Calculated properties

r2SCAN+rVV10 gives a vacuum-separated HfO<sub>2</sub> (-101) slab containing 8 cation layers and constructed from the monoclinic structure (space group P21/c) (added O coverage of 1 per 35 Å² on each face, bound as peroxide) (remark: not checked against measurements) a mean surface M–(μ_3-O) bond distance of 2.09 angstrom, a ⟨q<sub>Bader</sub>⟩ of surface O_3c of -1.30 e, a mean bond length of peroxide O bound to 1 cation (at the surface) of 1.98 Å, a mean Bader charge of peroxide O bound to 1 cation (at the surface) of -0.56 e, a mean bond length of peroxide O bound to 2 cations (at the surface) of 2.23 Å and a mean Bader charge of peroxide O bound to 2 cations (at the surface) of -0.70 e.
r2SCAN+rVV10 gives a free-standing Hf<sub>0.5</sub>Zr<sub>0.5</sub>O<sub>2</sub> slab (parent phase: polar orthorhombic Pca21, orientation: (011), cation layers: 8) (polar axis [001], Hf planes alternating with Zr planes, O → 2 F substitution at a coverage of 2 per 37 Å² on each surface) (remark: not checked against measurements) a ⟨M–O⟩ bond length of 3-coordinated O at the positive polar (P⁺) termination of 2.09 angstrom and a mean Bader partial charge on oxygen atoms bridging 3 cations at the face toward which the polarization points of -1.30 e.
r2SCAN+rVV10 gives a freestanding ZrO<sub>2</sub> thin film with (111) surfaces and 4 cation layers derived from the cubic P-43m structure (clean slab with symmetry constraints) (remark: not checked against measurements; keeps its phase only while its symmetry is held) a mean d(M–O_3c) on the lower-E<sub>vac</sub> face of 2.23 angstrom, a Bader charge averaged over O sites bound to 3 cations on the face of lower vacuum level of -1.34 e, a mean d(M–O_4c) on the lower-E<sub>vac</sub> face of 2.20 angstrom and a Bader charge averaged over O sites bound to 4 cations on the face of lower vacuum level of -1.34 e.
r2SCAN+rVV10 predicts that a free-standing wurtzite (P6_3mc) ZnO(0001) slab with 4 cation layers (bare, faces named by its polarization as cut) (remark: not checked against measurements; the film left that phase as it relaxed, and what it became depends on the search) has an average metal–oxygen bond distance for O bonded to 3 cations at the negatively poled surface of 1.87 angstrom and an avg. O Bader charge (bound to 3 cations, negative polar face) of -1.26 e.